{"formula": "Ti₂CSe", "sg": "P6₃/mmc, no. 194", "xc": "r2SCAN", "average Ti Bader charge [e]": 1.61, "average C Bader charge [e]": -2.06, "average Se Bader charge [e]": -1.17}
{"formula": "Lu₄Zn₅Ge₆", "sg": "Cmc2₁, no. 36", "xc": "r2SCAN", "calculated bandgap [eV]": 0.00}
{"formula": "Cs₃Sr₂PaSe₆", "sg": "C2/m, no. 12", "xc": "HSE06", "calculated bandgap [eV]": 2.99}
{"formula": "SmIrGe₂", "sg": "Immm, no. 71", "case": "193Ir Mössbauer spectrum", "xc": "r2SCAN", "δ_IS (Ir, rel. to Ir metal) [mm/s]": 0.13}